Task: estimate the PBE result for tetragonal Al2CaO6Pb (space group P4/mmm).
Answer: E_form -2.20 eV atom⁻¹

Task: estimate the PBEsol result for rhombohedral K3S3Sb (space group R3c).
Answer: computed smallest valence-to-conduction band gap at the same k-point 2.637 eV